In2CdGeSe4 [I-42m] by rev-vdW-DF2 → atomic volume 27.3 A^3/atom
Ca2VO4 [Pbam] by DFT-r2SCAN → atomic volume 11.9 A^3/atom